DFT results

amorphous Ga-Zn oxide (Ga:Zn = 5:1), O atom (bonded to 3 Ga and 1 Zn; 2.79 Å from the defect) at an O vacancy holding one H (charge +1; as H on metal; the missing O was bonded to 3 Ga and 1 Zn; nearest metals Ga at 1.7 Å, Ga at 2.1 Å, Ga at 2.3 Å, Zn at 2.8 Å and Ga at 3.5 Å) / HSE06 on r2SCAN geometries (remark: such values missed their lab check; a learned potential made the glass) / C_Q (e²qQ/h) of ¹⁷O -2.64 MHz
amorphous In-Ga-Zn oxide (In:Ga:Zn = 1:4:1), O atom (bonded to 3 Ga at 1.86 to 1.91 Å), defect-free, quenched sample 3 / HSE06 on r2SCAN geometries (remark: such values missed their lab check; a learned potential made the glass) / C_Q (e²qQ/h) of ¹⁷O 5.58 MHz
InGaZnO<sub>4</sub> in the amorphous state, O atom (bonded to 1 In, 1 Ga and 1 Zn; 2.80 Å from the defect) at an O vacancy with one H 4.0 Å away (charge -1; as H on metal; the missing O was bonded to 1 In, 1 Ga and 1 Zn; the metals nearest to the vacant site are Ga at 1.4 Å, In at 1.7 Å, Zn at 2.2 Å, Zn at 3.3 Å and In at 3.5 Å) / HSE06 on r2SCAN geometries (remark: such values missed their lab check; a learned potential made the glass; metals trap two of the electrons, and in HSE06 such forms are almost never as stable as charge +1) / C_Q (e²qQ/h) of ¹⁷O 5.09 MHz
amorphous Ga-Zn-O with Ga:Zn = 1:1, O atom (bonded to 1 Ga and 2 Zn; 3.49 Å from the defect) at an O vacancy (charge 0; the missing O was bonded to 4 Zn; nearest metals Zn at 1.8 Å, Zn at 1.8 Å, Zn at 1.9 Å, Zn at 3.0 Å and Ga at 3.3 Å) / LAK on r2SCAN geometries (remark: such values missed their lab check; a learned potential made the glass) / C_Q (e²qQ/h) of ¹⁷O 3.81 MHz